First-principles data

AtOTl3 (P6_3/mmc), (11-20) surface plane, film 10.8 angstroms in thickness / GGA-PBEsol / surface energy: 0.17 J/m^2
C5Hf2Nb2W (R3m), germanium at the carbon position (next to 6 Hf), 1 in every 20 substituted / LDA (remark: doubtful: it includes the strain energy of another functional's geometry) / substitution energy: 4.07 eV
BaPtZn (P6_3/mmc), indium at the zinc position, 1 in every 12 substituted / HSE / electronic DOS in a window of about ±0.4 eV centered on the Fermi energy: 0.382 states/eV per atom
SeSnTeZn (P6_3mc) / rVV10 / minimum optical phonon frequency ω_min at the Γ point (imaginary modes negative): 13.52 cm^-1